First-principles data

HSE06+SOC gives electrons in rhombohedral tetraboron carbide (R3̄m, rhombohedral) a thermoelectric power at 600 K and a carrier density of 1e+18 cm⁻³ of -744 uV/K, a thermoelectric power at 600 K and a carrier density of 1e+19 cm⁻³ of -546 uV/K, a thermoelectric power at 600 K and a carrier density of 1e+20 cm⁻³ of -348 uV/K and a thermoelectric power at 600 K and a carrier density of 1e+21 cm⁻³ of -161 uV/K.
HSE06+SOC gives holes in Ag₃SeO₃F₃ (R3, rhombohedral) a thermoelectric power at 600 K and a carrier density of 1e+18 cm⁻³ of 799 uV/K, a thermoelectric power at 600 K and a carrier density of 1e+19 cm⁻³ of 615 uV/K, a thermoelectric power at 600 K and a carrier density of 1e+20 cm⁻³ of 417 uV/K and a thermoelectric power at 600 K and a carrier density of 1e+21 cm⁻³ of 217 uV/K.